r2SCAN gives C₂UZr (space group R3̄m) a mass density of 10.25 g/cm3, an energy relative to competing phases of 10 meV atom⁻¹, a cohesion energy of 7.23 eV/atom and a total density of states (TDOS) at EF of 0.55 per eV per atom.